First-principles data

Compound & Space group & System & Method & Remark & Quadrupole coupling constant C$_Q$(²⁷Al) [MHz] & Integrated spin magnetization in the atom's Voronoi volume [electrons] \\
\hline
alpha-Al2O3 & R-3c & interstitial Al, charge +2, spin 1/2, about C3 symmetry, nucleus: Al with 6 O at 1.91 to 1.99 Å and 1 Al at 2.25 Å, part of the defect, 2.25 Å from the atom with the most spin & PBEsol on HSE06 geometries & this charge is never the stable one & -11.3 & 0.182 \\